Simulation summary

HSE gives a neutral copper vacancy (V_Cu) (next to 2 Au, 6 Cu and 4 Pt) in Pt2AuCu5 [I4/mmm] (32-atom host supercell, chemical potentials taken from the elemental phases) (remark: doubtful: it includes the strain energy of another functional's geometry) a formation energy of 1.33 eV.
r2SCAN+rVV10 predicts that a neutral P vacancy (site 2 of 4) in In2Ga3P4Sb [P1] (30-atom cell, from the pure elements) has a formation energy of 3.12 eV.
GGA-PBEsol predicts that neutral gold on the rhodium site (Au_Rh) in Mg4RhPd2Au [R-3m] (32-atom host supercell, chemical potentials taken from the elemental phases) (remark: doubtful) has a formation energy of -0.41 eV.
GGA-PBEsol predicts that a neutral W vacancy (site 3 of 4) in TaW [P-1] (32-atom cell, W-rich) has a formation energy of 3.97 eV.
GGA-PBEsol predicts that a neutral Sr vacancy (site 2 of 2) in Sr3Fe2SnO9 [P-3] (45-atom cell, from the pure elements) has a formation energy of 7.28 eV.
r²SCAN predicts that a neutral strontium vacancy (V_Sr) in SrRh4Si3 [P4/mmm] (32-atom host supercell, chemical potentials taken from the elemental phases) has a formation energy of 3.63 eV.
HSE predicts that a neutral Ca vacancy (site 1 of 3) in Ca5Pd2Ge [Fmmm] (32-atom cell, from the pure elements) (remark: doubtful: it includes the strain energy of another functional's geometry) has a formation energy of 0.98 eV.
r²SCAN gives a neutral In vacancy (site 2 of 2) in Pd15CuIn4 [P4/mmm] (40-atom cell, from the pure elements) a formation energy of 3.44 eV.
MACE-MPA-0 (machine-learned potential) predicts that a neutral gallium vacancy (V_Ga) in YAu2GaAl [P4/nmm] (30-atom host supercell, chemical potentials taken from the elemental phases) has a formation energy of 1.28 eV.
SG4 predicts that a neutral Se vacancy in Zr3Se2Te4 [P-3m1] (36-atom cell, from the pure elements) (remark: doubtful: it includes the strain energy of another functional's geometry) has a formation energy of 3.27 eV.
GGA-PBEsol gives a neutral vanadium vacancy (Vac_V) in Ba2VN3 [Cmcm] (36-atom host supercell, chemical potentials taken from the elemental phases) a formation energy of 11.71 eV.
GGA-PBEsol gives a neutral zinc vacancy (V_Zn) in Hg2Zn2OF6 [Fd-3m] (44-atom host supercell, chemical potentials taken from the elemental phases) a formation energy of 6.79 eV.
LDA gives a neutral tellurium vacancy (V_Te) (site 3 of 5) in Ti3Te5 [P-1] (supercell of 32 atoms, under tellurium-rich conditions) (remark: doubtful: it includes the strain energy of another functional's geometry) a formation energy of 3.06 eV.
PET-OMat-S (machine-learned potential) predicts that a neutral zinc vacancy (V_Zn) (site 2 of 6) in BePbZn6S8 [Cm] (32-atom host supercell, chemical potentials taken from the elemental phases) has a formation energy of 3.08 eV.
MACE-MPA-0 (machine-learned potential) predicts that a neutral Rh-on-Ag antisite in Rh2AgGa2 [P4/mbm] (30-atom cell, from the pure elements) has a formation energy of 0.05 eV.
LDA gives a neutral tellurium vacancy (V_Te) (site 5 of 5) in Zr3SeTe5 [P3m1] (36-atom host supercell, chemical potentials taken from the elemental phases) (remark: doubtful: it includes the strain energy of another functional's geometry) a formation energy of 3.14 eV.
r2SCAN+D3(BJ) gives a neutral arsenic vacancy (V_As) in In3AlAs2Sb2 [Fmm2] (32-atom host supercell, chemical potentials taken from the elemental phases) a formation energy of 2.93 eV.
HSE gives a neutral Zn vacancy (next to 3 Si) in Ca2Zn2SiGe [P-6m2] (24-atom cell, from the pure elements) (remark: doubtful: it includes the strain energy of another functional's geometry) a formation energy of 1.80 eV.
GGA-PBEsol predicts that a neutral germanium vacancy (V_Ge) (site 2 of 2) in SnGe2Te3 [P3m1] (24-atom host supercell, chemical potentials taken from the elemental phases) (remark: doubtful: it includes the strain energy of another functional's geometry) has a formation energy of 0.56 eV.
GGA-PBEsol gives neutral silver on the zinc site (Ag_Zn) in LaAg8Zn4 [C2/m] (26-atom host supercell, chemical potentials taken from the elemental phases) a formation energy of 0.30 eV.
BEEF-vdW gives a neutral zinc vacancy (V_Zn) (site 4 of 4) in LaAg4Zn8 [C2/m] (26-atom host supercell, chemical potentials taken from the elemental phases) (remark: doubtful: it includes the strain energy of another functional's geometry) a formation energy of 0.07 eV.
GGA-PBEsol predicts that neutral hydrogen in an interstitial position (H_i) in Ta3Ti2VC6 [P-1] (24-atom host supercell, chemical potentials taken from the elemental phases) has a formation energy of 1.13 eV.
MACE-MPA-0 (machine-learned potential) predicts that a neutral palladium vacancy (V_Pd) in UPdSn [P63/mmc] (36-atom host supercell, chemical potentials taken from the elemental phases) has a formation energy of 1.79 eV.
r²SCAN predicts that neutral rhodium on the arsenic site (Rh_As) in BaFeRhAs2 [I-4m2] (25-atom host supercell, chemical potentials taken from the elemental phases) (remark: doubtful: the cells may be in different spin or electronic states, so their differences needn't come from the stated change) has a formation energy of 0.85 eV.
mBEEF gives a neutral Ti vacancy in TiPdNiAl [F-43m] (32-atom cell, from the pure elements) a formation energy of 1.67 eV.
rVV10 gives a neutral selenium vacancy (V_Se) (next to 3 W) in W3MoSe6Te2 [Imm2] (24-atom host supercell, chemical potentials taken from the elemental phases) a formation energy of 2.83 eV.
MS-B86bl gives a neutral thallium vacancy (V_Tl) in TlGaF6 [R-3] (32-atom host supercell, chemical potentials taken from the elemental phases) (remark: doubtful: it includes the strain energy of another functional's geometry) a formation energy of 10.15 eV.
PET-OMAD-S (machine-learned potential) gives a neutral Ti-on-Ta antisite (6-fold site) in Ti3Ta3Si4 [C2] (30-atom cell, from the pure elements) a formation energy of -0.34 eV.
WC predicts that a neutral platinum vacancy (V_Pt) in Lu4PtCd [F-43m] (24-atom host supercell, chemical potentials taken from the elemental phases) (remark: doubtful: it includes the strain energy of another functional's geometry) has a formation energy of 3.57 eV.
GGA-PBEsol gives a neutral selenium vacancy (V_Se) (site 4 of 5) in Cd8Se5Te3 [P3m1] (48-atom host supercell, chemical potentials taken from the elemental phases) a formation energy of 2.92 eV.
vdW-DF-cx gives a neutral Sc-on-Y antisite in YScNb2Ge2 [P4mm] (24-atom cell, from the pure elements) (remark: doubtful: it includes the strain energy of another functional's geometry) a formation energy of 0.12 eV.
GGA-PBEsol predicts that the neutral oxygen self-interstitial (O_i) in Sr4TaTi3O12 [Im-3m] (40-atom host supercell, chemical potentials taken from the elemental phases) has a formation energy of -0.18 eV.